Calculated properties

DFT (r2SCAN) predicts that monoclinic SiPS₃ [#7] has a me* of 0.70 m_0.

DFT-PBE predicts that trigonal Ba₂SrZr₂SnO₉ [#156] (-2% biaxial strain parallel to (0001)) has a me* of 0.77 m_0.

DFT-PBEsol gives trigonal magnesium cadmium zinc oxide (Mg₂Cd₃Zn₃O₈) [#156] (biaxially strained by +2.4% in the (112̄0) plane, cell otherwise fixed) (remark: doubtful: the gap is so narrow that the bands may be inverted) a me* of 0.11 m_0.

GLLB-SC gives trigonal TiSnS₂Se₂ [#156] a me* of 0.70 m_0.

DFT-PBE predicts that YScAl2N4 [Pmm2] has a me* of 0.35 m_0.

rev-vdW-DF2 predicts that MoSeTe [Pm] (remark: doubtful) has a me* of 0.60 m_0.

PBE+D3(BJ) gives monoclinic lutetium gallium oxide (LuGa₃O₆) [#8] (+1.2% biaxial strain parallel to (010)) a me* of 0.25 m_0.

DFT-PBE predicts that monoclinic TiGe₂O₆ [#5] (-3% biaxial strain parallel to (010)) has a me* of 1.22 m_0.

PBE+D3 gives monoclinic Ge₃Si₃N₈ [#6] a me* of 0.43 m_0.

DFT (LDA) predicts that monoclinic TiSi₃O₈ [#12] has a me* of 2.32 m_0.

rev-vdW-DF2 gives monoclinic InB₅N₆ [#8] a me* of 0.50 m_0.

DFT-PBE gives monoclinic Sc₃B₅N₈ [#5] a me* of 1.03 m_0.

DFT-PBE gives a two-dimensional crystal of zinc bismuth telluride (ZnBi₂Te₄) (ε_biax = +1.2% in plane) (remark: doubtful) a me* of 0.24 m_0.

DFT-PBE gives trigonal sodium silver chloride (NaAgCl₂) [#164] a me* of 0.42 m_0.

DFT-PBEsol gives CdZnSSe [Pmm2] a me* of 0.10 m_0.

DFT-PBE predicts that tetragonal perovskite SrZrO₃ (ε_[110] = -2%, uniaxial) has a me* of 0.72 m_0.

mBJ gives monoclinic indium scandium nitride (In₅ScN₆) [#8] a me* of 0.20 m_0.

DFT-PBEsol predicts that monoclinic yttrium niobium oxide (YNbO₄) [#4] (ε_[001] = +2.25%, uniaxial) has a me* of 1.83 m_0.

AM05+U predicts that dolomite (CaMgC₂O₆) has a me* of 1.99 m_0.

DFT-PBEsol predicts that rhombohedral LiInPI [#160] (0.5 GPa) has a me* of 0.40 m_0.

DFT (LDA) predicts that orthorhombic lithium carbide (LiC) [#71] (-0.75% biaxial strain parallel to (100)) has a me* of 0.54 m_0.

DFT-PBE gives Al3GaO6 [R3] a me* of 0.37 m_0.

rVV10 predicts that MgGe2ZrO5 [P3m1] (remark: doubtful) has a me* of 0.74 m_0.

DFT-PBEsol gives SnSi5 [P21/m] (+1% biaxial strain in the (001) plane) (remark: doubtful: the gap is so narrow that the bands may be inverted) a me* of 0.33 m_0.

DFT (LDA) gives orthorhombic Ge₂N₂O [#36] (biaxially strained by +3% in the (001) plane, cell otherwise fixed) a me* of 0.29 m_0.

PBEsol+D3(BJ) predicts that cubic lithium magnesium fluoride (Li₆MgF₈) [#225] has a me* of 0.74 m_0.

PBEsol+D3(BJ) gives Na6AsPS4Se4 [P1] (+1% biaxial strain in the (001) plane) a me* of 0.50 m_0.

DFT (LDA) predicts that orthorhombic lead zirconium oxide (PbZrO₃) [#38] (+1.6% biaxial strain parallel to (010)) has a me* of 0.34 m_0.

DFT-PBE gives cubic barium titanium tin oxide (BaTi₂SnO₆) [#225] (lattice fixed to that of PbTi₂SnO₆) a me* of 0.60 m_0.

GFN1-xTB (tight binding) predicts that monoclinic SnSi₅C₆ [#8] (-3.6% biaxial strain parallel to (001)) (remark: doubtful) has a me* of 0.65 m_0.

mBJ gives trigonal lanthanum scandium oxide (LaScO₃) [#156] (4 GPa) (remark: doubtful) a me* of 1.54 m_0.

PBE+D3(BJ) gives orthorhombic SrH₄O₃ [#26] a me* of 0.48 m_0.